Simulation summary

According to r2SCAN+SOC, YbPdAu4 (space group F-43m) has an average volume per atom of 19 Å3/atom.